DFT results

We ran B2GP-PLYP-D3(BJ)//ωB97X-D3(BJ) on the gas-phase dissociative electron attachment e⁻ + ZrCl4(thf) → ZrCl3(thf)⁻ + Cl (thf: tetrahydrofuran) (remark: not checked against measurements; a ground state's spin is unsure) and found that its thermochemical threshold E_th(0 K) is 4.23 eV.

We ran ωB97M-V//ωB97X-D3(BJ) on the OH⁻ + SeO fragmentation channel in DEA to gaseous SeO(OH) (remark: not checked against measurements) and found that its thermochemical threshold E_th(0 K) is 0.87 eV.

When the gas-phase dissociative electron attachment e⁻ + InMe2(AsH3) → InMe2⁻ + AsH3 is calculated with r²SCAN-D4//ωB97X-D3(BJ) (remark: not checked against measurements), the thermochemical threshold E_th(0 K) is -0.96 eV.

We ran B2GP-PLYP-D3(BJ)//ωB97X-D3(BJ) on the electron-impact fragmentation of ReO2Cl2 gas into the cation ReOCl2⁺ and the atomic anion O⁻ (remark: not checked against measurements; a ground state's spin is unsure) and found that its thermochemical threshold E_th(0 K) is 13.59 eV.

We ran ωB97M-V//ωB97X-D3(BJ) on the gas-phase ion-pair formation e⁻ + BH2(OMe) → BH2⁺ + OCH3⁻ + e⁻ (remark: not checked against measurements) and found that its thermochemical threshold E_th(0 K) is 12.71 eV.

When the gas-phase dissociative electron attachment e⁻ + CH2SiMe3 → SiMe3⁻ + CH2 (parent molecule: trimethylsilylmethyl radical) is calculated with PBE0-D3(BJ)//ωB97X-D3(BJ) (remark: not checked against measurements), the thermochemical threshold E_th(0 K) is 3.53 eV.

When the gas-phase ion-pair formation e⁻ + SiF2(NHtBu) → SiF(NHtBu)⁺ + F⁻ + e⁻ is calculated with PBE0-D3(BJ)//ωB97X-D3(BJ) (remark: not checked against measurements), the thermochemical threshold E_th(0 K) is 9.82 eV.

We ran PBE0-D3(BJ)//ωB97X-D3(BJ) on the gas-phase dissociative electron attachment e⁻ + SiCpMe3 → SiMe3⁻ + Cp (remark: not checked against measurements) and found that its thermochemical threshold E_th(0 K) is 2.38 eV.

When the gas-phase dissociative electron attachment e⁻ + GaCl2(StBu) → GaCl(StBu) + Cl⁻ is calculated with B2GP-PLYP-D3(BJ)//ωB97X-D3(BJ) (remark: not checked against measurements), the thermochemical threshold E_th(0 K) is 0.68 eV.

When the gas-phase ion-pair formation e⁻ + InMe2(OH) → InMe2⁺ + OH⁻ + e⁻ is calculated with ωB97M-V//ωB97X-D3(BJ) (remark: not checked against measurements), the thermochemical threshold E_th(0 K) is 8.10 eV.

We ran r²SCAN-D4//ωB97X-D3(BJ) on the electron-induced loss of a singly charged iodine cation from gas-phase WO2I2 leaving neutral WO2I and 2 free electrons (remark: not checked against measurements; includes a large, rough spin-orbit shift) and found that its thermochemical threshold E_th(0 K) is 13.72 eV.

We ran B2GP-PLYP-D3(BJ)//ωB97X-D3(BJ) on the electron-impact fragmentation of SiHCl2Br gas into the cation SiHClBr⁺ and the atomic anion Cl⁻ (remark: not checked against measurements) and found that its thermochemical threshold E_th(0 K) is 8.76 eV.

When the gas-phase dissociative electron attachment e⁻ + PbBr3 → PbBr2 + Br⁻ is calculated with ωB97M-V//ωB97X-D3(BJ) (remark: not checked against measurements), the thermochemical threshold E_th(0 K) is -2.46 eV.

When the gas-phase dissociative ionization e⁻ + BEt2Cl → BEtCl⁺ + C2H5 + 2 e⁻ is calculated with B2GP-PLYP-D3(BJ)//ωB97X-D3(BJ) (remark: not checked against measurements), the thermochemical threshold E_th(0 K) is 10.77 eV.

We ran CCSD(T)//ωB97X-D3(BJ) on the gas-phase dissociative ionization e⁻ + SiHClI → SiHI + Cl⁺ + 2 e⁻ (remark: not checked against measurements) and found that its thermochemical threshold E_th(0 K) is 16.15 eV.

We ran r²SCAN-D4//ωB97X-D3(BJ) on the SeOCl⁻ + O dissociation channel of electron attachment to an isolated SeO2Cl molecule (remark: not checked against measurements; a ground state's spin is unsure) and found that its thermochemical threshold E_th(0 K) is 0.57 eV.